Computed values

Ni2CuIn in P4/mmm, tetragonal
functional: WC
density of states within about 0.4 eV of the Fermi level: 0.496 states/eV per atom

ordered AgGa0.5Al0.5S2 in I-4, tetragonal
functional: LDA
bulk modulus: 82 GPa

Nb5W3 in R32, rhombohedral
functional: HSE06
calculated band gap: 0.00 eV

osbornite (TiN), -2.4% biaxial strain in the (111) plane
functional: HSE06
density of states within about 0.2 eV of the Fermi level: 0.308 states/eV per atom
mean Fermi velocity: 9.402 10⁵ m/s
energy relative to the unstrained cell: 22.29 meV/atom
mean in-plane stress, positive in tension: -16.41 GPa

Ti5NbRh2 in P-4m2, tetragonal
functional: PBEsol
density of states within about 0.2 eV of the Fermi level: 1.311 states/eV per atom
shear modulus (Hill average): 30.07 GPa
Young's modulus (Hill average): 85.22 GPa
elastic constant C11: 229.1 GPa
elastic constant C12: 129.8 GPa
elastic constant C13: 141.7 GPa

Ag2GeS2Te in Cmc21, orthorhombic, +4.5% shear strain between [010] and [001]
functional: PET-MAD-S 1.6 (machine-learned potential)
energy relative to the unstrained cell: 1.906 meV/atom
shear stress: 0.502 GPa

CaFe2Si2 in I4/mmm, -2% uniaxial strain along [100]
functional: HSE06
density of states within about 0.2 eV of the Fermi level: 0.399 states/eV per atom
spin polarisation near the Fermi level: -12.22 %
largest spin moment on one atom: 3.010 μB

Rb2HfCl2I4 in C2/m, -1% uniaxial strain along [100]
functional: PBEsol
energy relative to the unstrained cell: 0.249 meV/atom
uniaxial stress, positive in tension: -0.218 GPa

ordered InP0.75Sb0.25 in P-43m, cubic
functional: TASK
hole mass (harmonic mean over directions): 0.158 m_e

2H-AuAlO2 in P63/mmc, hexagonal
functional: HSE06
formation energy: -1.93 eV/atom

LiCuGa2Se4 in I-42m, +0.5% uniaxial strain along [100]
functional: HSE06
volume: 22.6 Å³/atom

La2CaNi2 in Cmmm, orthorhombic
functional: r2SCAN
volume: 26.7 Å³/atom

CaCdC2N4 in R-3m, rhombohedral, 1 + 1 superlattice
functional: LDA
remark: doubtful: it includes the strain energy of another functional's geometry
formation energy: -0.57 eV/atom

Ca2Ta2O7 in Fd-3m, at 5 GPa
functional: PBEsol
remark: without LO-TO splitting
highest zone-center phonon frequency: 926 cm-1

Pt3Te2 in R32, rhombohedral
functional: HISS
density of states within about 0.2 eV of the Fermi level: 0.244 states/eV per atom

SrLi2 in P6/mmm, hexagonal
functional: r2SCAN
lowest optical phonon at the zone centre (negative if imaginary): 127.5 cm⁻¹

ordered Ta0.5Nb0.5TiC in P3m1, trigonal
functional: r2SCAN
calculated band gap: 0.00 eV

MnSbO2I in P21/m
functional: r2SCAN0
remark: not the ground state
largest spin moment on one atom: 4.570 μB

Na3AsS4 in I-43m, cubic
functional: PET-MAD-S 1.6+D3(BJ) (machine-learned potential)
volume: 21.0 Å³/atom

Hf2Pd in I4/mmm, tetragonal
functional: MACE-MPA-0 (machine-learned potential)
remark: without LO-TO splitting
highest zone-center phonon frequency: 169 cm-1

La2AuAg3 in Pmm2, orthorhombic, at 4 GPa
functional: r2SCAN
remark: without LO-TO splitting
highest zone-center phonon frequency: 171 cm-1

MgSnO3 in Cmcm
functional: HSE06
calculated smallest direct gap: 3.791 eV

Rh2PtNiAl4 in R-3m, rhombohedral, +1.5% shear strain between [1-100] and [0001]
functional: PBEsol+DMFT
calculated band gap: 0.00 eV

Li2LaScTe4 in P2/m, monoclinic, on the lattice of Li2LaYTe4
functional: r2SCAN
mean distance to the nearest neighbour: 3.065 Å
mean distance from the Sc site to its 6 nearest neighbours: 3.020 Å